DFT results

Q: What does rev-vdW-DF2 give for an ordered monolayer of the alkyne C12H5F17 (Ge-H* + R-C≡CH → Ge-CH=CHR*, R = 1H,1H,2H,2H-perfluorodecyl) on Ge(111) with a full monolayer of atomic H in atop positions (3.61 molecules per square nanometre, with 2 in the computational cell)?
A: The number of tail bonds in the gauche conformation is 0 per cell, the average number of molecule–surface bonds is 1 per molecule and the mean C_ads–Ge_surf bond length is 1.96 angstrom.

Q: What does rev-vdW-DF2 give for an ordered monolayer of the phosphonic acid C18H39O3P (R-PO(OH)2 → RPO3H* + H*, R = octadecyl, H* on a surface anion) on bare RuO2(110) (2.55 molecules per nm², 1 per cell) (remark: r2SCAN+rVV10's magnetism here may be an artefact; without spin, though the layer may be magnetic)?
A: The number of tail bonds in the gauche conformation is 0 per cell, the average number of molecule–surface bonds is 2 per molecule and the mean O_ads–Ru_surf bond length is 2.08 angstrom.

Task: estimate the rev-vdW-DF2 result for an ordered monolayer of the carboxylic acid C5H10O2 (R-COOH → RCOO* + ½ H2, R = butyl) on adsorbate-free Ni(111) surface (3.85 molecules per square nanometre, with 1 in the computational cell).
Answer: number of tail bonds in the gauche conformation 0 per cell, average number of molecule–surface bonds 2 per molecule and mean O_ads–Ni_surf bond length 1.94 angstrom

Q: What does rev-vdW-DF2 give for an ordered monolayer of the sulfonic acid C8H18O3S (R-SO3H → RSO3* + ½ H2, R = octyl) on adsorbate-free Ir(111) surface (3.93 molecules per square nanometre, with 1 in the computational cell)?
A: The number of tail bonds in the gauche conformation is 0 per cell, the average number of molecule–surface bonds is 2 per molecule and the mean O_ads–Ir_surf bond length is 2.14 angstrom.

Task: estimate the rev-vdW-DF2 result for an ordered monolayer of the carboxylic acid C13H26O2 (R-COOH → RCOO* + ½ H2, R = dodecyl) on adsorbate-free Ti(0001) surface (5.39 molecules per square nanometre, with 2 in the computational cell) (remark: r2SCAN+rVV10's magnetism here may be an artefact; a carboxylate has bent over, and binds through its carbon too; without spin, though the layer may be magnetic).
Answer: number of tail bonds in the gauche conformation 0 per cell, average number of molecule–surface bonds 9 per molecule, mean O_ads–Ti_surf bond length 2.12 angstrom and mean C_ads–Ti_surf bond length 2.39 angstrom

Q: What does rev-vdW-DF2 give for an ordered monolayer of the alcohol C18H38O (R-OH → RO* + ½ H2, R = octadecyl) on adsorbate-free Au(111) surface (5.49 molecules per square nanometre, with 2 in the computational cell) (remark: without the herringbone reconstruction)?
A: The number of tail bonds in the gauche conformation is 0 per cell, the average number of molecule–surface bonds is 2 per molecule and the mean O_ads–Au_surf bond length is 2.27 angstrom.

Q: What does rev-vdW-DF2 give for an ordered monolayer of the alcohol C18H38O (R-OH → RO* + H*, R = octadecyl, H* on a surface anion) on bare MgO(100) (3.25 molecules per nm², 2 per cell) (remark: protons moved, so the layer isn't quite the equation's product)?
A: The number of tail bonds in the gauche conformation is 0 per cell, the average number of molecule–surface bonds is 1 per molecule and the mean O_ads–Mg_surf bond length is 2.07 angstrom.

Q: What does rev-vdW-DF2 give for an ordered monolayer of the alkyne C10H18 (C-H* + R-C≡CH → C-CH=CHR*, R = octyl) on diamond(111) fully terminated by H, one H per top-layer C atom (4.56 molecules per square nanometre, with 1 in the computational cell)?
A: The number of tail bonds in the gauche conformation is 0 per cell, the average number of molecule–surface bonds is 1 per molecule and the bond length from the molecule's C to the surface's C is 1.53 Å.

Q: What does rev-vdW-DF2 give for an ordered monolayer of the alcohol C8H18O (R-OH → RO* + ½ H2, R = octyl) on adsorbate-free Ag(111) surface (4.63 molecules per square nanometre, with 1 in the computational cell)?
A: The number of tail bonds in the gauche conformation is 0 per cell, the average number of molecule–surface bonds is 3 per molecule and the mean O_ads–Ag_surf bond length is 2.31 angstrom.

Q: What does rev-vdW-DF2 give for an ordered monolayer of the carboxylic acid C13H23F3O2 (R-COOH → RCOO* + H*, R = 12,12,12-trifluorododecyl, H* on a surface anion) on bare rutile SnO2(110) (3.11 molecules per nm², 2 per cell) (remark: sensitive to the slab's thickness)?
A: The number of tail bonds in the gauche conformation is 0 per cell, the average number of molecule–surface bonds is 1.5 per molecule and the mean O_ads–Sn_surf bond length is 2.16 angstrom.

Q: What does rev-vdW-DF2 give for an ordered monolayer of the silanetriol C18H40O3Si (O-H* + R-Si(OH)3 → O-Si(OH)2R* + H2O, R = octadecyl) on hydroxylated monoclinic HfO2(001), with 7.6 bridging OH per nm² (3.79 molecules per nm², 1 per cell) (remark: the silanes aren't cross-linked)?
A: The number of tail bonds in the gauche conformation is 0 per cell, the average number of molecule–surface bonds is 3 per molecule, the mean Si_ads–O_surf bond length is 1.80 angstrom and the d(O_mol–Hf_surf) is 2.25 angstrom.

Q: What does rev-vdW-DF2 give for an ordered monolayer of the thiol C12H23F3S (R-SH → RS* + ½ H2, R = 12,12,12-trifluorododecyl) on clean TiN(100) (3.2 molecules per square nanometre, with 2 in the computational cell)?
A: The number of tail bonds in the gauche conformation is 0 per cell, the average number of molecule–surface bonds is 2 per molecule and the mean S_ads–Ti_surf bond length is 2.64 angstrom.